Computed values

At the DFT-r2SCAN level, intermetallic Co$_2$AlSn$_2$ in No. 164 shows a c$_{33}$ of 252.9 GPa, a c$_{44}$ of 80.05 GPa, a polycrystalline Poisson's ratio ν (Hill average) of 0.278, a polycrystalline longitudinal sound velocity of 5.437 km s⁻¹, a transverse sound velocity v$_t$ of the polycrystalline aggregate of 3.014 km s⁻¹ and a Debye temperature from elastic constants of 398.1 K. At the DFT-r2SCAN level, the sodium scandium telluride NaScTe$_2$ in No. 194 shows a c$_{33}$ of 61.89 GPa, a c$_{44}$ of 9.51 GPa, a polycrystalline Poisson's ratio ν (Hill average) of 0.297, a polycrystalline longitudinal sound velocity of 3.561 km s⁻¹, a transverse sound velocity v$_t$ of the polycrystalline aggregate of 1.914 km s⁻¹ and a Debye temperature from elastic constants of 206.1 K. According to DFT-HSE06, Ca2OF2 in P-3m1 has a c$_{33}$ of 97.01 GPa, a c$_{44}$ of 59.31 GPa, a polycrystalline Poisson's ratio ν (Hill average) of 0.293, a polycrystalline longitudinal sound velocity of 6.610 km s⁻¹, a transverse sound velocity v$_t$ of the polycrystalline aggregate of 3.578 km s⁻¹ and a Debye temperature from elastic constants of 496.0 K. At the DFT-PBEsol level, the yttrium lead carbide Y$_2$PbC in No. 194 shows a c$_{33}$ of 147.7 GPa, a c$_{44}$ of 43.25 GPa, a polycrystalline Poisson's ratio ν (Hill average) of 0.245, a polycrystalline longitudinal sound velocity of 4.427 km s⁻¹, a transverse sound velocity v$_t$ of the polycrystalline aggregate of 2.574 km s⁻¹ and a Debye temperature from elastic constants of 302.1 K. At the DFT-PBEsol level, In$_2$GaPBi$_2$ in No. 119 shows a c$_{33}$ of 63.98 GPa, a c$_{44}$ of 24.69 GPa, a polycrystalline Poisson's ratio ν (Hill average) of 0.314, a polycrystalline longitudinal sound velocity of 3.283 km s⁻¹, a transverse sound velocity v$_t$ of the polycrystalline aggregate of 1.709 km s⁻¹ and a Debye temperature from elastic constants of 180.6 K. At the DFT-PBEsol level, Ba$_2$Mo$_2$PO$_5$ in No. 123 shows a c$_{33}$ of 349.4 GPa, a c$_{44}$ of 64.70 GPa, a polycrystalline Poisson's ratio ν (Hill average) of 0.277, a polycrystalline longitudinal sound velocity of 6.547 km s⁻¹, a transverse sound velocity v$_t$ of the polycrystalline aggregate of 3.633 km s⁻¹ and a Debye temperature from elastic constants of 495.9 K. At the DFT-r2SCAN level, intermetallic BaRh$_3$Cu$_2$ in No. 191 shows a c$_{33}$ of 211.0 GPa, a c$_{44}$ of 62.21 GPa, a polycrystalline Poisson's ratio ν (Hill average) of 0.324, a polycrystalline longitudinal sound velocity of 4.662 km s⁻¹, a transverse sound velocity v$_t$ of the polycrystalline aggregate of 2.380 km s⁻¹ and a Debye temperature from elastic constants of 307.2 K. At the DFT-PBEsol level, intermetallic Pt$_5$Au in No. 123 shows a c$_{33}$ of 314.0 GPa, a c$_{44}$ of 65.52 GPa, a polycrystalline Poisson's ratio ν (Hill average) of 0.397, a polycrystalline longitudinal sound velocity of 4.016 km s⁻¹, a transverse sound velocity v$_t$ of the polycrystalline aggregate of 1.660 km s⁻¹ and a Debye temperature from elastic constants of 225.0 K. According to DFT-PBEsol, the yttrium scandium sulfide YScS in No. 129 has a c$_{33}$ of 163.8 GPa, a c$_{44}$ of 63.69 GPa, a polycrystalline Poisson's ratio ν (Hill average) of 0.227, a polycrystalline longitudinal sound velocity of 5.872 km s⁻¹, a transverse sound velocity v$_t$ of the polycrystalline aggregate of 3.490 km s⁻¹ and a Debye temperature from elastic constants of 429.2 K. According to DFT-PBEsol, the iridium silicide Ir$_8$Si in No. 139 has a c$_{33}$ of 521.2 GPa, a c$_{44}$ of 183.4 GPa, a polycrystalline Poisson's ratio ν (Hill average) of 0.334, a polycrystalline longitudinal sound velocity of 5.057 km s⁻¹, a transverse sound velocity v$_t$ of the polycrystalline aggregate of 2.528 km s⁻¹ and a Debye temperature from elastic constants of 351.1 K. According to DFT-r2SCAN, the strontium magnesium hydride Sr$_2$MgH$_6$ in No. 164 has a c$_{33}$ of 93.73 GPa, a c$_{44}$ of 40.72 GPa, a polycrystalline Poisson's ratio ν (Hill average) of 0.172, a polycrystalline longitudinal sound velocity of 5.635 km s⁻¹, a transverse sound velocity v$_t$ of the polycrystalline aggregate of 3.545 km s⁻¹ and a Debye temperature from elastic constants of 506.7 K. At the DFT-HSE06 level, the cesium lithium bromide CsLi$_2$Br$_3$ in No. 115 shows a c$_{33}$ of 23.75 GPa, a c$_{44}$ of 11.01 GPa, a polycrystalline Poisson's ratio ν (Hill average) of 0.289, a polycrystalline longitudinal sound velocity of 2.866 km s⁻¹, a transverse sound velocity v$_t$ of the polycrystalline aggregate of 1.562 km s⁻¹ and a Debye temperature from elastic constants of 166.3 K. At the DFT-PBEsol level, intermetallic Ti$_2$Mn$_3$Au in No. 194 shows a c$_{33}$ of 302.4 GPa, a c$_{44}$ of 64.42 GPa, a polycrystalline Poisson's ratio ν (Hill average) of 0.352, a polycrystalline longitudinal sound velocity of 5.729 km s⁻¹, a transverse sound velocity v$_t$ of the polycrystalline aggregate of 2.739 km s⁻¹ and a Debye temperature from elastic constants of 386.6 K. According to DFT-r2SCAN, intermetallic NbRu$_5$NiAl$_5$ in No. 119 has a c$_{33}$ of 369.8 GPa, a c$_{44}$ of 117.7 GPa, a polycrystalline Poisson's ratio ν (Hill average) of 0.270, a polycrystalline longitudinal sound velocity of 6.812 km s⁻¹, a transverse sound velocity v$_t$ of the polycrystalline aggregate of 3.822 km s⁻¹ and a Debye temperature from elastic constants of 532.0 K. At the DFT-HSE06 level, the palladium silver telluride Pd$_5$Ag$_2$Te in No. 107 shows a c$_{33}$ of 183.1 GPa, a c$_{44}$ of 4.06 GPa and a polycrystalline Poisson's ratio ν (Hill average) of 0.450. According to DFT-r2SCAN, the cesium scandium iodide Cs$_2$ScI$_5$ in No. 123 has a c$_{33}$ of 31.96 GPa, a c$_{44}$ of 2.97 GPa, a polycrystalline Poisson's ratio ν (Hill average) of 0.299, a polycrystalline longitudinal sound velocity of 1.960 km s⁻¹, a transverse sound velocity v$_t$ of the polycrystalline aggregate of 1.049 km s⁻¹ and a Debye temperature from elastic constants of 94.17 K.